SrY3Zn2Si2Sb2 [R-3m], element: Sr; r2SCAN, initial state alone; mean initial-state estimate of the Sr 3d5/2 binding energy: 133.15 eV; range of the initial-state estimates of Sr 3d5/2 over the sites: 0.00 eV